Computed values

HSE06 hybrid DFT predicts that Al4CO4 (aluminum tetraoxycarbide) (Cmc21, orthorhombic) ([010]–[100] shear strain: +4.5%) has a calculated Eg (direct) of 5.256 eV, a median optical transition energy E_med of 10.88 eV, a strain energy of 5.387 meV per atom and a σ_shear of 3.009 GPa. HSE06 hybrid DFT gives Fe2 K6 O5 (Cm, monoclinic) a calculated Eg (direct) of 2.945 eV and a maximum site-projected spin moment of 3.562 μ_B. DFT-LDA predicts that α-PbO2-type GeO2 (Pbcn) (-3% biaxial strain in the (010) plane) has a calculated Eg (direct) of 2.006 eV. Experimentally, unstrained GeO2 (rutile, P42/mnm) has a band gap of 4.68 eV. r2SCAN meta-GGA predicts that Ba5SrTi4O14 (Amm2) (+0.5% uniaxial strain along [001]) has a calculated Eg (direct) of 2.313 eV. HSE06 hybrid DFT gives Ag2O3 (silver(III) oxide) (Fdd2, orthorhombic) (-2% (100) biaxial strain) a calculated Eg (direct) of 1.956 eV. DSH gives ordered PbMg0.5Zn0.5Te2 (Pm, monoclinic) a calculated Eg (direct) of 2.518 eV. HSE06 hybrid DFT gives Cd1 Ga1 N3 Si1 (Cc, monoclinic) a calculated Eg (direct) of 3.609 eV and a median optical transition energy E_med of 9.217 eV. PBE0 gives tetragonal zircon BVO a calculated Eg (direct) of 4.460 eV.